Simulation summary

Calculations on LiTl2LuBr6 (space group P21/c) with r2SCAN+rVV10 yield a field gradient Vzz (Lu) of -1.18 ×10²¹ V/m², a field gradient's asymmetry (Lu) of 0.53, a quadrupole coupling size (Lu) of 99.6 MHz and a highest NQR line (Lu) of 20.7 MHz.